Calculated properties

MoCl4* dissociation to MoCl3* + Cl* on H/Mo(110) with 5.3 H atoms/nm², 1.12 nm² cell
functional: RPBE//rev-vdW-DF2
remark: the barrier may be too low, as DFT didn't follow the whole path
E_TS relative to the gas-phase reactant: -3.22 eV
ΔE_a,app (covered − clean), with gas-phase reference states: 0.21 eV

the reaction Ru(C6H6)(chd)* → Ru(chd)* + C6H6* on Ru(0001) precovered with 3.8 NH per nm², 1.59 nm² cell, chd: 1,3-cyclohexadiene
functional: RPBE//rev-vdW-DF2
remark: the path may rise further; any barrier to entering the layer is left out; only an estimate, as no saddle converged
E_TS relative to the gas-phase reactant: 1.86 eV